Calculated properties

clean (11-20)-oriented AlN surface, reaction AsH3(g) → AsH2* + H* (dissociative adsorption; AsH2 goes to the Al atom and H to the N atom) at two bonded surface atoms (bare Al and bare N), calculated in a cell of 1.07 square nanometers / rev-vdW-DF2//r²SCAN+rVV10 (remark: not checked against measurements) / adsorption energy E_ads of the reactant (negative = exothermic): -0.79 eV / reaction energy ΔE (separated reactants → product): -1.34 eV
aqueous cleavage of the Si-Br bond of Si(SiH3)3-Br (a cluster model of silicon after a halogen's etch) by HO2⁻ (keeping its O-O bond), with 3 extra explicit water molecules and 1 M etchant, via an associative route / PBE0-D3(BJ)/SMD//B3LYP-D4 (remark: this method missed its lab check; no saddle was found, so a constrained structure stands in for it) / G_rel of the 1st TS (forming Si–O bond, 25 °C, zero at separated reactants): 25.3 kJ mol⁻¹ / ΔG_TS2 relative to the free reactants (Si-Br breaking, T = 25 °C): -52.5 kJ mol⁻¹
interstitial O near the interface of amorphous Al2O3 on amorphous InGaZn4O7, 4.4 Å into the amorphous Al2O3 from interface 1, bonded to 3 Al at charge +2, bonded to 4 Al at charge -2 / HSE06 (remark: one site in one model; shallow levels aren't counted; includes a wider rearrangement of the stack; the defect moves or rebonds away from this site; its depth differs with its charge) / q(E_F = E_VBM), a-InGaZn4O7: 2 e / stable defect charge for the Fermi level at the bottom of the conduction band of amorphous InGaZn4O7: -2 e
amorphous InGaO_x (In/Ga = 1/2), Ga atom (neighbours O at 1.89, 1.96, 2.00 and 2.01 Å; H at 1.63 Å; nearest metal Ga at 2.96 Å; 1.63 Å from the defect) at interstitial H (charge -1; as H on metal; nearest metals Ga at 1.6 Å, Ga at 1.8 Å, Ga at 2.9 Å, Ga at 3.1 Å and In at 3.2 Å) / r²SCAN (remark: such values missed their lab check; a learned potential made the glass; usually not the lowest form at this charge; includes a lasting rearrangement of the glass; the sign means little, as η is near 1) / gallium-71 quadrupolar coupling C_Q: -11.5 MHz / EFG tensor asymmetry: 0.95
clean Ir(111), band of the rock of CH3 bonded to C (mixed with the wag of CH2 bonded to C and Zn; the 2nd highest in wavenumber of 3 such; one mode per cell) at the reacting site before the step ZnEt* → Zn* + Et* (earlier: ZnEt2 dissociates at its bond to Et), cell covering 1.0 square nanometres / rev-vdW-DF2 (remark: not checked against measurements) / infrared intensity per cell for polarization perpendicular to the surface: 50 km/mol
vacuum-separated Hf0.5Zr0.5O2 (100) slab containing 6 cation planes and constructed from the non-centrosymmetric orthorhombic structure (space group Pca2_1), polar axis c, Hf and Zr in alternate planes, 1×2 cell, bare, doped with 1 Y for Hf and 1 interstitial H per 51 Å² cell, dopants in the middle layers / r²SCAN+rVV10 (remark: not checked against measurements; the doped film is only metastable) / site-averaged yttrium effective coordination number: 6.7 / average bond length d_avg at the Y site: 2.274 Å / avg. Y partial charge (Bader): 2.25 e / shortest d(Y–H): 2.59 Å / average change in bond vectors far from the dopants: 0.05 Å
monoclinic (P21/c) Hf0.5Zr0.5O2, clamped to the polar phase's (101) plane at -2% biaxial strain, in its own lowest orientation, one quasi-random Hf16Zr16O64 cell / HSE06 on r²SCAN+rVV10 geometries (remark: not checked against measurements; the monoclinic phase is strongly distorted) / relative energy with respect to the ferroelectric Pca2_1 film: -8.2 meV per formula unit
amorphous In-Ga oxide (In:Ga = 2:1), O atom (bonded to 2 In and 1 Ga; to 3 In and 1 Ga without the defect; 2.88 Å from the defect) at an O vacancy holding two H (charge 0; as two H on metals; the missing O was bonded to 2 In and 1 Ga; nearest metals Ga at 1.9 Å, In at 2.0 Å, In at 2.1 Å, In at 3.4 Å and In at 3.8 Å) / r²SCAN (remark: not checked against measurements; a learned potential made the glass; the structure isn't a minimum in HSE06; includes a lasting rearrangement of the glass; with the core hole its sign may differ) / ΔE_B(O 1s, initial state) with respect to the pristine-film O average: -0.25 eV / O 1s binding energy shift without final-state effects, relative to the same atom in the absence of the defect: -0.75 eV
W(110), with half a layer of O in threefold hollows (2×1), reaction AlMe3 → AlMe2* + Me* (dissociative adsorption), 1.13 nm² cell / r²SCAN+rVV10 (remark: not checked against measurements) / reaction energy from separated reactants to product: -2.40 eV / product energy referenced to the separated reactants, at the energetically preferred site found: -2.45 eV
gaseous RuS3, name: ruthenium trisulfide / binary-encounter-Bethe (BEB) theory on G0W0 levels//ωB97X-D3(BJ) (remark: not checked against measurements) / total electron ionization cross section at 70 eV: 16.8 Å² / total electron ionization cross section at 100 eV: 15.9 Å² / total electron ionization cross section at 200 eV: 12.1 Å² / total electron ionization cross section at 500 eV: 6.94 Å² / total electron ionization cross section at 1000 eV: 4.16 Å²
1L CdCl2 on 1L ZrSe2 in parallel orientation with AbC BcA registry, stacking listed bottom to top, anions in uppercase, layers strained to a common in-plane lattice constant / optB86b-vdW (remark: not checked against measurements) / valence-band maximum (VBM) vs. vacuum above the slab: -5.716 eV / conduction band minimum relative to the top vacuum level: -5.257 eV
cubic MgZn3Se4 [P-43m], As_Se, ordered alloy / DD-RSH-CAM / d_NN(As–Se) at q = +5: 2.41 Å / Δr(As) from the lattice site, q = +5: 2.02 Å / d_NN(As–Se) at q = +3: 2.41 Å / Δr(As) from the lattice site, q = +3: 1.49 Å / d_NN(As–Se) at q = +2: 2.40 Å / Δr(As) from the lattice site, q = +2: 1.04 Å